First-principles data

PbZn4SeTe4 (R3m) was studied in PET-OMat-S (machine-learned potential), where its heat of formation equals -0.43 eV per atom.